Calculated properties

According to r2SCAN, AgMgSn [No. 216] has a λ_e-ph of 0.324 and an average distance an electron travels between collisions at 300 K of 16.15 nm.
According to HSE06+D3(BJ), CsTaOBrF3 [P1] has a computed electronic band gap of 4.41 eV.
According to HSE06, Li4CuNI2 [Immm] has a frequency of the lowest Γ-point optical mode (negative values denote imaginary frequencies) of 55.08 cm-1.
According to PET-MAD-S 1.6 (machine-learned potential), AuBaFSe [No. 129] (remark: without LO-TO splitting) has a top zone-centre optical mode of 253 cm-1.
At the PBEsol level, InAl2NAs2 [Cm] (at 4 GPa) (remark: without LO-TO splitting) shows a top zone-centre optical mode of 656 cm-1.
At the r2SCAN level, MgTe6Zn5 [No. 156] (+1.6% (10-10) biaxial strain) shows a strain energy E_s of 4.059 meV per atom and a direction-averaged in-plane stress σ_ip (positive for tension) of 1.361 GPa.
According to GW (G0W0@LDA), FNa3Te [No. 221] (at p = 6 GPa) has a computed E_g (direct) of 4.904 eV.
At the PET-MAD-S 1.6 (machine-learned potential) level, LaPt2Zn3 [No. 191] shows a V/N of 18.1 Å^3/atom.
According to r2SCAN, Ru4TaTi3 [No. 123] has a density of states N(E) averaged over approximately E_F ± 0.2 eV of 0.382 states/eV per atom.
At the HSE06 level, As2BaHfRu [No. 119] (in the unit cell of BaTaRuAs2) shows a density of states N(E) averaged over approximately E_F ± 0.2 eV of 0.415 states/eV per atom.
According to r2SCAN, ordered Mg0.5Zn0.5S0.5Se0.5 [No. 160] (-1.6% (10-10) biaxial strain) has a V/N of 22.3 Å^3/atom.
According to PBEsol, layered antiperovskite Br3Li7O2 has a frequency of the lowest Γ-point optical mode (negative values denote imaginary frequencies) of 74.28 cm-1, a mean clamped-ion dielectric constant of 3.613, a directionally averaged long-wavelength refractive index of 1.901 and a birefringence (n_e − n_o) of 0.001.